DFT results

r2SCAN meta-GGA run on tetragonal Sc4SiS3 [I4/mmm] finished: cell volume per atom = 18.4 Å3/atom
r2SCAN+rVV10 run on trigonal Mg2Al2Po5 [P-3m1] finished: incompressibility = 30 GPa